Computed values

Within r2SCAN, Mg2PtSr (space group R3m) is found to have an average DOS within approximately ±0.4 eV of the Fermi level of 0.547 states/eV per atom.

Within HSE06, Ca substituting for La (site 2 of 2) in La6IrCoPt2 (space group R3) (1 in 24) is found to have an average DOS within approximately ±0.4 eV of the Fermi level of 0.600 states/eV per atom.

Neutral interstitial C (C(i)) in InY2Zn2 (space group P4/mbm) (30-atom cell, from the pure elements) was studied in LDA (remark: doubtful: it includes the strain energy of another functional's geometry), where its defect formation enthalpy ΔHf equals 0.85 eV.

Ba replacing Cs (Ba(Cs)) in Br2Cl4Cs2Mo (space group I4/mmm) (1 in 8) was studied in r2SCAN+D3(BJ)-ATM, where its M_tot per cell equals 9 Bohr magnetons and its highest spin magnetic moment among all atomic sites equals 1.700 Bohr magnetons.